Calculated properties

Compound & Symmetry & Case & Theory & Remark & Result \\
\hline
W (110), bare & - & Mo(C6H6)2 adsorbed on a full inhibitor layer of bis(dimethylamino)dimethylsilane (bound by SiMe2(NMe2)2 → SiC4H12N* + C2H6N*; 1.3 per nm²), lateral cell area: 1.48 nm² & optB88-vdW//r2SCAN+rVV10 & not checked against measurements; a structure isn't fully relaxed & molecular adsorption energy (negative if bound) -0.72 eV \\
cubic GaAs & F$\bar{4}$3m & Fe_Ga substitutional defect at a 30° Shockley partial with Ga core, Burgers vector 1/6⟨112⟩, line along ⟨110⟩, glide plane (111), core structure: glide set, with its core atoms paired along the line, one defect per 16.0 Å of line & HSE06 on r2SCAN geometries & the same calculation in r2SCAN missed its lab check in Si; includes the potential of a charged line, which depends on the cell & binding energy to the dislocation (positive if they attract, Fermi level at mid-gap, charge +1 at the core and -1 in the bulk) 0.17 eV; binding energy to the dislocation (positive if they attract, charge -1) 0.15 eV \\
gas-phase reaction Ru(EtCp)Et(CO)2 + NH3 → RuEt(NH2)(CO)2 + EtCpH & - & - & transition-state theory on CCSD(T)//PBE0-D3(BJ) & not checked against measurements; the saddle lies below the separated products; the barrier from the reactants' complex may be much higher & log10 of the rate per molecule in s⁻¹ under 100 Pa of the co-reactant (200 °C) -16.0; log10 of the rate per molecule in s⁻¹ under 100 Pa of the co-reactant (300 °C) -12.9; log10 of the rate per molecule in s⁻¹ under 100 Pa of the co-reactant (400 °C) -10.7 \\
Mo(PF2)(PF3) adsorbed on Mo(110) & - & - & optB88-vdW//rev-vdW-DF2 & the same calculation in rev-vdW-DF2 missed its lab check; some starts fell apart, so it may be short-lived & formation energy (against Mo(s), HF(g), PH3(g) and H2(g)) -5.05 eV \\
Si-I & - & substitutional Te & DD-RSH-CAM & a further charge may be stable & highest stable charge 2 e; lowest stable charge 0.00 e \\
Ta(NH$_{2}$)(HI)I$_{2}$ on N-terminated ε-TaN(10$\bar{1}$1) & - & - & optB88-vdW//rev-vdW-DF2 & the same calculation in rev-vdW-DF2 missed its lab check; some starts fell apart, so it may be short-lived & formation energy (against Ta(s), HI(g), NH3(g) and H2(g)) -6.18 eV \\
bare Ru(0001) & - & Cl atom (bonded to 3 Ru of the surface; one of 2 alike) of the adsorbed product of the step WCl4* → WCl3* + Cl* (earlier: WCl5 dissociates at its bond to Cl), coverage 0.99 per nm² & r2SCAN on r2SCAN+rVV10 geometries & the product may have lower forms & Bader charge of Cl (ground state) -0.46 e; Bader charge of Cl (with the core hole, counting its charge) -0.02 e; adsorbate's gain of Bader electrons with the core hole (which overstates the charge transfer) 0.65; range of the initial-state Cl 2p3/2 shifts over the like atoms (highest less lowest) 0.05 eV \\
iPrOH adsorbed on bare InP(110) & - & 0.68 intact molecules per nm² & r2SCAN+rVV10 & - & deformation energy of the surface 0.10 eV; deformation energy of the adsorbate 0.03 eV; interaction energy of the deformed adsorbate and surface -1.28 eV; nonlocal dispersion term of the adsorption energy -0.26 eV \\
hexagonal La$_{2}$O$_{3}$ & P$\bar{3}$m1 & vacant La site adjacent to a substitutional N impurity at the O site, lowest formation energy configuration for each q & DFT-r2SCAN & not checked against measurements & relaxation volume (charge +2, Fermi level at the valence band top) 7.3 Å³; relaxation volume (charge +2, Fermi level at the conduction band bottom) 7.8 Å³; slope of the formation energy with tensile biaxial strain in the (001) plane (charge +2, Fermi level at the valence band top) 114 meV/%; slope of the formation energy with tensile strain under uniaxial stress along [100] (charge +2, Fermi level at the valence band top, minimum over orientations) 20 meV/%; slope of the formation energy with tensile strain under uniaxial stress along [100] (charge +2, Fermi level at the valence band top, maximum over orientations) 23 meV/% \\
amorphous hydrogenated silicon carbonitride (a-SiCN:H) containing 21 at.% hydrogen (Si$_{46}$N$_{32}$C$_{26}$H$_{28}$ model) & - & one H2 molecule & r2SCAN on r2SCAN+rVV10 geometries & not checked against measurements; the glass is a bond-switching model; for the intact gas, which may also react with the glass & barrier to permeation (highest point of the easiest path through the glass, relative to the free gas, median over 5 cells) 0.95 eV; barrier to diffusion (highest point of the easiest path through the glass, relative to the lowest site, median over 5 cells) 0.97 eV \\
fluorinated ($\bar{1}$11) surface of monoclinic HfO$_{2}$ with 18.3 fluorine atoms per square nanometer & - & one impact of a neutral 15 eV Ar atom, incident along the normal, aimed at a point 0.1 Å from the middle of the widest gap between the top atoms, on a line that passes 1.73 Å from F 1.0 Å above the top and 1.85 Å from F 0.3 Å above the top, slab at 0 K, at the moment of the greatest force on the projectile & PBEsol on r2SCAN geometries & not checked against measurements; one trajectory, not a mean & potential energy (relative to the slab at rest and the projectile far away) 10.25 eV \\
the gas-phase dissociative electron attachment e⁻ + PH2Et → PHEt⁻ + H & - & - & B2GP-PLYP-D3(BJ)//ωB97X-D3(BJ) & not checked against measurements & thermochemical threshold energy at 0 K 2.47 eV \\
bare Al(100) following oxygen adsorption, 0.8 × 10¹⁴ cm⁻² O added & - & lateral cell area of 1.27 nm² & r2SCAN+rVV10 & a rebuilt layer, which a real surface needn't reach; this method missed its lab check on level shifts & work function 4.28 eV; change in work function from the unmodified surface -0.14 eV \\
reaction CH$_{3}$C(C)CH$_{2}$(a) → CH$_{3}$C(C)CH(a) + H(a) on Al-terminated γ-TiAl(110) & - & - & rev-vdW-DF2 & not checked against measurements & reaction energy (each species adsorbed separately) -0.42 eV \\
the reaction cyclo[CH2CH2CH2CH2CH2CH2]* → cyclo[CH2CH2CH2CH2CH2CH]* + H* on Co(0001) & - & - & RPBE//rev-vdW-DF2 & - & energy of the transition state relative to the gas-phase reactant 1.57 eV \\
OH-terminated α-cristobalite SiO$_{2}$(101) bearing 4.9 single Si–OH groups per square nanometer & - & P atom (in a molecule with no bond to the surface; bonded to 3 O and C) of intact adsorbed BuPO3H2, coverage 0.61 × 10¹⁴ cm⁻² & HSE06 ΔSCF on r2SCAN+rVV10 geometries & not checked against measurements & core-level P 2p3/2 binding-energy shift (relative to P bonded to 3 O and C in gaseous BuPO3H2) -0.01 eV \\
gaseous iPrCp & - & name: isopropylcyclopentadienyl radical & binary-encounter-Bethe (BEB) theory on Hartree-Fock orbitals with an ωB97M-V threshold & its ionization threshold is unsure & peak total electron-impact ionization cross section 18.4 Å² \\
amorphous Al2O3 with 7.2 OH per nm² & - & MoCl5 adsorbed on a full inhibitor layer of iodoethane (bound by EtI + H* → C2H5* + HI; 4.5 per nm²), less one molecule per cell,, 1.11 nm² cell & transition-state theory on HSE06-D3(BJ)//r2SCAN+rVV10 & not checked against measurements; a better pose may have been missed; one patch of a glass that a learned potential made; the slab has a lower form; with estimated vibrations & Arrhenius activation energy of molecular desorption (400 °C) 0.69 eV; log10 of the rate constant of molecular desorption in s⁻¹ (250 °C) 9.9; log10 of the rate constant of molecular desorption in s⁻¹ (400 °C) 11.4; log10 of the rate constant of molecular desorption in s⁻¹ (550 °C) 12.3 \\
gas-phase dissociative ionization e⁻ + WOCl4(PMe3) → WOCl3(PMe3) + Cl⁺ + 2 e⁻ & - & - & ωB97M-V//ωB97X-D3(BJ) & not checked against measurements & thermochemical threshold energy at 0 K 15.04 eV \\
zincite (ZnO) & - & vacant Zn site adjacent to a substitutional Al impurity at the Zn site, charge 0, spin 1/2, about C1 symmetry, nucleus: O with 4 Zn at 1.96 to 1.99 Å, 3.0 Å from the atom with the most spin & r2SCAN on HSE06 geometries & in a test radical the isotropic part was over 25% off the all-electron value & isotropic ¹⁷O hyperfine coupling a -5.06 MHz; axial ¹⁷O hyperfine coupling b (A∥ = a + 2b) -7.62 MHz \\
single Rh adatom on a 3% biaxially compressed Rh(111) surface & - & - & transition-state theory on RPBE with PBEsol's prefactor & not checked against measurements & rate per path of hopping in the easiest direction (25 °C) 7.3e+09 s⁻¹; rate per path of hopping in the easiest direction (100 °C) 2.3e+10 s⁻¹; rate per path of hopping in the easiest direction (250 °C) 8.2e+10 s⁻¹ \\
amorphous Ga-Zn oxide (Ga:Zn = 1:1) & - & O atom (bonded to 2 Ga and 2 Zn; 3.13 Å from the defect) at an O vacancy holding one H (charge +1; as H on metal; the missing O was bonded to 2 Ga and 2 Zn; nearest metals Zn at 1.8 Å, Zn at 2.0 Å, Ga at 2.5 Å, Zn at 3.0 Å and Ga at 3.0 Å) & DFT-r2SCAN & such values missed their lab check; a learned potential made the glass; the sign means little, as η is near 1 & quadrupole coupling C_Q of ¹⁷O 2.81 MHz; field-gradient asymmetry η 0.92 \\
gas-phase dissociative electron attachment e⁻ + Hmmp → (CH3)2COH + CH2OMe⁻ (rearranged) & - & parent molecule: 1-methoxy-2-methyl-2-propanol & ωB97M-V//ωB97X-D3(BJ) & not checked against measurements & thermochemical threshold energy at 0 K 1.75 eV \\
oxidation of the Si–H bond in the SiGe cluster model Si(GeH$_{3}$)$_{2}$(SiH$_{3}$)–H by H$_{2}$O$_{2}$ in aqueous solution & - & 3 extra explicit H2O, [etchant] = 1 M, multistep oxidation pathway & LC-ωPBE-D3(BJ)/SMD//B3LYP-D4 & this method missed its lab check & Gibbs energy of the reactant complex relative to the separated reactants (25 °C) 29.0 kJ/mol; Gibbs energy of the intermediate relative to the separated reactants (adduct, 25 °C) 113.6 kJ/mol; Gibbs energy of the second transition state relative to the separated reactants (H-O forms, Si-H breaks and O-O breaks, 25 °C) 165.0 kJ/mol; Gibbs energy of the product complex relative to the separated reactants (25 °C) -385.3 kJ/mol \\
gas-phase dissociation SnH3Me → SnH3 + CH3 & - & - & ωB97M-V//ωB97X-D3(BJ) & not checked against measurements & bond dissociation energy at 0 K 2.92 eV \\
Au & Fm-3m & H trapped at a vacancy, H next to 3 Au & DFT-r2SCAN & - & Bader charge of H -0.01 e; Bader volume of H 4.0 Å³ \\
gas-phase reaction CH3CH2NHCH3 → CH3CH2NH + CH3 & - & - & RPBE//PBE0-D3(BJ) & not checked against measurements & reaction enthalpy at 298 K 297.2 kJ/mol \\
amorphous InGaZnO4 of low density (5.24 g/cm³) & - & In atom (bonded to 5 O at 2.01 to 2.51 Å), defect-free, quenched sample 6 & r2SCAN with semicore states & such values missed their lab check, which had only other elements; a learned potential made the glass & quadrupole coupling C_Q of ¹¹⁵In 298 MHz \\
amorphous Ga-Zn oxide (Ga:Zn = 5:1) & - & Zn atom (bonded to 4 O at 1.97 to 2.10 Å), defect-free, quenched sample 2 & LAK on r2SCAN geometries & such values missed their lab check; a learned potential made the glass & quadrupole coupling C_Q of ⁶⁷Zn 17.0 MHz \\
the gas-phase reaction YCl3(NHMe2) → YCl3 + HNMe2 & - & - & PBE0-D3(BJ) & not checked against measurements & bond dissociation enthalpy at 298 K 160.2 kJ/mol; reaction entropy at 298 K and 1 bar 156 J/(mol K) \\
clean Si(001)-(2×1) with one top-layer Ga neighbour that is not bonded to the reaction site, at the nearest like site & - & reaction SiH2Cl2(g) → SiHCl2* + H* (dissociative adsorption) at the two atoms of one dimer (bare Si and bare Si), 2.36 nm² slab cell & r2SCAN+rVV10 & - & Si-Si distance at the transition state (a bond that the reaction forms) 2.88 Å; H-Si distance at the transition state (a bond that the reaction forms) 1.67 Å; Si-H distance at the transition state (a bond that the reaction breaks) 1.61 Å; lower bound on the transition state's imaginary frequency 90 cm-1 \\
indium zinc oxide (amorphous, 1 In per 1 Zn) & - & In atom (bonded to 5 O; 3.59 Å from the defect) at interstitial H (charge +1; as a hydroxyl; nearest metals In at 2.5 Å, In at 2.6 Å, In at 2.9 Å, In at 3.2 Å and Zn at 3.2 Å) & LAK on r2SCAN geometries & such values missed their lab check, which had only other elements; a learned potential made the glass; includes a lasting rearrangement of the glass & quadrupole coupling C_Q of ¹¹⁵In -206 MHz \\